First-principles data

Task: estimate the r2SCAN result for La3Pd4 (R-3).
Answer: lattice constant a 14.01 Å and lattice constant c 5.806 Å

Task: estimate the r2SCAN result for CoFe3Ni3Pt (Fmmm, #69).
Answer: density of states within about 0.4 eV of the Fermi level 0.669 states/eV per atom, spin polarisation near the Fermi level -58.54 % and largest spin moment on one atom 3.041 μB

Task: estimate the GLLB-SC result for GeN6SiSr6 (R3, #146).
Answer: hole mass (harmonic mean over directions) 0.948 m_e

Task: estimate the HSE06 result for IrAu5 (P-1).
Answer: net magnetic moment 0.16 μB per atom

Task: estimate the BLYP result for a (100)-oriented Ag2Cu5 surface (I4/mmm, #139) (5.5 Å thick film) (remark: doubtful: it includes the strain energy of another functional's geometry).
Answer: surface energy 0.99 J/m²

Q: What does optPBE-vdW give for Ba2Sr7 (P-31m, #162)?
A: The theoretical gap between filled and empty levels is 0.000 eV.

Q: What does LDA give for a neutral Sr vacancy (site 2 of 2) in BaSr3S4 (P4/mmm) (32-atom cell, from the pure elements) (remark: doubtful: it includes the strain energy of another functional's geometry)?
A: The formation energy is 7.53 eV.

Task: estimate the HISS result for a (100)-oriented Ni5Pd2Pt2 surface (C2/m, #12) (10.4 Å thick film) (remark: doubtful: it includes the strain energy of another functional's geometry).
Answer: surface energy 1.60 J/m²

Q: What does r2SCAN give for the point defect In_Ta (7-fold site) in B4Ta3 (Immm, #71) (1 in every 15 substituted)?
A: The density of states within about 0.4 eV of the Fermi level is 0.236 states/eV per atom.

Task: estimate the HISS result for a (110)-oriented Bi2Ir surface (C2/m, #12) (7.8 Å thick film).
Answer: theoretical band gap 0.00 eV
In experiments on bulk Bi2Ir (monoclinic, P21/c), the band gap is 0 eV (a metal, no gap).

Q: What does TASK give for the (001) surface of CsBeF3 (P212121) (12.9 Å film)?
A: The ionization potential is 7.52 eV.

Task: estimate the MACE-MPA-0 (machine-learned potential) result for Y3PdZn2 (P4/mmm).
Answer: elastic constant C44 35.42 GPa, Poisson's ratio (Hill average) 0.286, longitudinal speed of sound in a polycrystal 4.142 km/s, transverse speed of sound in a polycrystal 2.269 km/s and elastic Debye temperature 266.8 K